First-principles data

* CrFePtNi [Pmm2], -0.75% (100) biaxial strain: GGA-PBEsol calculated band gap 0.0 eV
* Al2Ge4O11 [P-1], uniaxial strain ε = -0.5% along [010]: r2SCAN+D3(BJ) longest O bond length in the first coordination shell 1.939 Å, average strain perpendicular to the loading direction 0.156 %
* PbSi2CGe2 [P3m1]: GGA-PBEsol (remark: doubtful: it includes the strain energy of another functional's geometry) E_f 0.3 eV/atom
* K2CaH2Br2 [P4/mmm]: r2SCAN+D3(BJ) unit-cell edge length a 4.510 Å, length of lattice vector c 9.772 Å, density 2.340 g/cc, average nearest-neighbour interatomic distance 2.693 Å
* BAl6PAs6 [Imm2]: GFN1-xTB (tight binding) volume 20 A^3/atom
* TaWRu3Co3 [P4mm], +1.5% biaxial strain in the (001) plane: GGA-PBEsol average DOS within approximately ±0.2 eV of the Fermi level 0.921 states/eV per atom, strain energy 6.732 meV per atom, average in-plane stress (tensile positive) 5.624 GPa
* CrWB2 [Amm2], on the lattice of NbWB2: DFT-LDA average DOS within approximately ±0.2 eV of the Fermi level 0.736 states/eV per atom, average band velocity magnitude at E_F 3.430 10⁵ m/s
* SbI3 [P63], -1.2% uniaxial strain along [11-20]: DFT-LDA (remark: doubtful) electron band mass 0.45 m₀